First-principles data

1. HfGeO4 in I41/a, -1.5% uniaxial strain along [100], other dimensions held: PBE (remark: doubtful) average electron effective mass 0.72 m_0
2. NaLaHfSnO6 in I-4, -0.8% uniaxial strain along [110]: r2SCAN (remark: doubtful) average electron effective mass 1.11 m_0
3. Al₂Ga₄P₃Sb₃ in P4̄m2, uniaxial [110] strain of -1.2%: PBE (remark: doubtful: the gap is so narrow that the bands may be inverted) average electron effective mass 0.05 m_0
4. Ga₃SSeTe, 2D form, in-plane εxx = εyy = +1.5%: LDA average electron effective mass 0.18 m_0
5. Mn₂O₆SnZr in R3: LDA average electron effective mass 0.40 m_0
6. CdMgO₈Si₂Zn₂ in C2, (010)-plane biaxial strain: -1%: r2SCAN average electron effective mass 0.37 m_0
7. AsH₈Na₂O₁₀P in Pm, under 6 GPa pressure: r2SCAN average electron effective mass 0.67 m_0
8. GaAl6N7 in R3m, at 5 GPa: PBEsol average electron effective mass 0.38 m_0
9. NbO₆Rb₂V in Fm3̄m: LDA (remark: doubtful) average electron effective mass 0.35 m_0
10. C₅Si₄Sn in R3m, (0001)-plane biaxial strain: -0.5%: PBE+D3 average electron effective mass 0.37 m_0
11. KLaO₆Ti₂ in P4/mmm, [100]–[001] shear strain: +3.6%: LDA average electron effective mass 0.54 m_0
12. In4Ga3AlN8 in Pm: LDA average electron effective mass 0.07 m_0